the gas-phase ligand exchange via proton transfer Co(CH<sub>2</sub>CHCH<sub>2</sub>)(CO)<sub>3</sub> + CH<sub>3</sub>CH(CH<sub>3</sub>)OH → Co(CH<sub>3</sub>CH(CH<sub>3</sub>)O)(CO)<sub>3</sub> + CH<sub>3</sub>CHCH<sub>2</sub> was studied in ωB97X-D3(BJ), where its distance between the newly bonded Co and O atoms in the first product equals 1.79 Å, its Mayer bond order (MBO) of the newly formed Co–O bond in the first product equals 0.86, its charge on Co in the first product from Hirshfeld population analysis equals 0.11 e, its length of the newly formed H–C bond in the second product equals 1.10 Å and its H-C Mayer BO (bond formed, product 2) equals 0.96.